Compound & Case & Theory & Remark & Result \\
\hline
SiO2(101) (α-cristobalite, single SiOH: 4.9 nm⁻²) & C atom (in a molecule with no bond to the surface; bonded to 2 H and 2 C; one of 2 alike) of intact adsorbed BuSH, adsorbed at an areal density of 0.61/nm² & HSE06 ΔSCF on r2SCAN+rVV10 geometries & not checked against measurements & core-level C 1s binding-energy shift (relative to C bonded to 2 H and 2 C in gaseous BuSH, the lower in binding energy of 2 such) -0.44 eV \\
anatase TiO2(001) hydroxylated to 4.7 terminal OH groups/nm² & C atom (in C2H8N, which has no bond to the surface; bonded to 3 H and N; one of 2 alike) of reacted HNMe2 (turned into C2H8N (with H from the slab, with no bond to the surface)), adsorbed at an areal density of 0.78/nm² & r2SCAN ΔSCF on r2SCAN+rVV10 geometries & not checked against measurements; the real surface's full reconstruction is left out; other products may be lower & C 1s core-level shift (CLS) vs. C bonded to 3 H and N in gas-phase HNMe2 1.06 eV; initial-state part of the C 1s shift (relative to C bonded to 3 H and N in gaseous HNMe2) 2.13 eV; final-state (screening) part of the C 1s shift (relative to C bonded to 3 H and N in gaseous HNMe2) -1.07 eV \\
uncovered (110) face of tungsten & C atom (in C12H30MoN4; bonded to 3 H and C; one of 6 alike) of reacted Mo(NtBu)2(NMe2)2 (split into C10H24MoN3 (on W) and C2H6N (on W)), adsorbed at an areal density of 0.67/nm² & r2SCAN ΔSCF on r2SCAN+rVV10 geometries & not checked against measurements; other products may be lower & core-level C 1s binding-energy shift (relative to C bonded to 3 H and C in gaseous Mo(NtBu)2(NMe2)2, after adding the adsorbate-free surface's work function) -0.64 eV; initial-state part of the C 1s shift (relative to C bonded to 3 H and C in gaseous Mo(NtBu)2(NMe2)2, after adding the adsorbate-free surface's work function) 1.56 eV; final-state (screening) part of the C 1s shift (relative to C bonded to 3 H and C in gaseous Mo(NtBu)2(NMe2)2, after adding the adsorbate-free surface's work function) -2.20 eV \\
Ru(0001), with a full layer of H in fcc hollows & C atom (in a molecule with no bond to the surface; bonded to 2 C and S) of intact adsorbed PhSH, coverage 0.99 per nm² & PBEsol ΔSCF on r2SCAN+rVV10 geometries & not checked against measurements; a charge-transfer final state, so the main line may lie higher & core-level C 1s binding-energy shift (relative to C bonded to 2 C and S in gaseous PhSH, after adding the adsorbate-free surface's work function) -1.09 eV \\